Calculated properties

With DFT-r2SCAN, we obtain for the (211) surface of LaCu3Ru4O12 (Im-3) (ending in O over CuRu (out of LaCuRu2) and O) a work function of 4.90 eV.
With r²SCAN+U, we obtain for the (010) surface of Ca2CrVO7 (Cm) (ending in Ca over 2 O, from the bulk band edges) an E_vac − E_VBM of 4.10 eV.
With DFT-r2SCAN, we obtain for the (110) B1 YN surface (top layer YN, then YN, from the bulk band edges) an E_vac − E_VBM of 3.21 eV.
Calculations on a dilute W impurity in UAu2 (P6/mmm, hexagonal) with DFT-r2SCAN (remark: it replaces U) yield a ΔH_sol at saturation of 2.17 eV, a solute misfit volume of -3.9 Å³ per solute atom and a solute magnetic moment of 0.6 μB.
Calculations on the (201) cubic Tm2O3 surface (top layer O (out of TmO2), then Tm, TmO (out of TmO2) and 2 O, from the bulk band edges) with DFT-r2SCAN (remark: 4f levels left out) yield an electron affinity (EA) of 0.70 eV.
Calculations on Dy on Ba's site in CaAl2Si2-type BaMg2As2 (P-3m1) with DFT-HSE06 (remark: 4f levels left out) yield a trap level Et − Ev (+1/0) of 1.64 eV and a trap depth Ec − Et (+1/0) of 0.03 eV.
With r²SCAN with HSE06 band edges, we obtain for CuHg2GaS4 (I-4) a p-type Fermi-level pinning energy relative to the valence band maximum of 0.23 eV and an EC − EF at the n-type dopability limit of -0.11 eV.
Calculations on the (110) surface of InGa3Sb4 (P-43m) (ending in Ga2Sb2 over InGaSb2, from the bulk band edges) with DFT-HSE06 yield an electron affinity (EA) of 4.29 eV.
With DFT-r2SCAN, we obtain for the (01-12) ScAl3 surface (R-3m, rhombohedral) (top layer 2 Al, then ScAl and, on the other side, top layer Al, then Sc) a mean specific surface energy of 1.33 J/m² and an isotropic part of the mean tensile surface stress of 1.8 N/m.
Calculations on the (1110) surface of CdBe4Te5 (I-4m2) (ending in Te over CdBe4Te3) with r²SCAN+rVV10 yield an unoccupied surface-state position below the conduction band edge of 0.23 eV and a mean in-plane tensile surface stress of 0.4 N/m.
Calculations on barium substituting for silicon in 3C-SiC (F-43m, cubic) with r²SCAN with HSE06 band edges yield a no. of unpaired e⁻ (charge +2) of 2, a no. of unpaired e⁻ (charge 0) of 2 and a no. of unpaired e⁻ (charge -1) of 1.
With DFT-HSE06, we obtain for strontium substituting for silver in BaYAgSe3 (Cmcm, orthorhombic) a trap level Et − Ev (+1/0) of 2.03 eV and a trap depth Ec − Et (+1/0) of 0.04 eV.